Computed values

| Formula | Symmetry | System | Theory | Remark | Result |
|---|---|---|---|---|---|
| Ba32Ga12O | P-1 | - | r2SCAN+rVV10 | - | magnetic moment 0.05 μ_B/atom |
| Cu11Au7Si2 | Cm | (111) surface | DFT-r2SCAN | - | surface energy σ 1.19 J/m² |
| Hf5Sb3(10-12) slab | P63/mcm | - | DFT-r2SCAN | - | surface energy σ 1.10 J/m² |
| Ba3IrO6 | P21/c | - | r2SCAN+rVV10 | - | volume per atom 15.9 Å^3/atom |
| BaBe3O4 | P6322 | - | DFT-HSE06 | - | computed minimum direct band gap 5.94 eV |
| BiVO2F6 | Amm2 | - | r2SCAN+rVV10 | - | ΔEf -2.28 eV per atom |
| Sr2CoBON | P4/nmm | - | r2SCAN+rVV10 | the magnetic order is undecided | magnetic moment 0.17 μ_B/atom |
| InVI3(0 1 0) slab | Cmcm | against: Si | r2SCAN+rVV10 | - | semilocal ionisation potential IP = E_vac − EV 4.55 eV; semilocal electron affinity χ = E_vac − EC 3.20 eV |
| K2TeSe2 | Cmc21 | - | r2SCAN+rVV10 | - | density 3.86 g/cc; energy relative to competing phases -48 meV atom⁻¹; cohesive energy of the solid 2.92 eV per atom |
| Zn4Be3H4Te5 | P1 | - | r2SCAN+rVV10 | - | E-modulus 65 GPa |
| Mg8TiHg7 | P4mm | - | DFT-r2SCAN | - | computed E_gap 0.00 eV |
| Ge2Ta2O9 | C2/c | (110) surface | DFT-r2SCAN | - | surface energy σ 1.10 J/m² |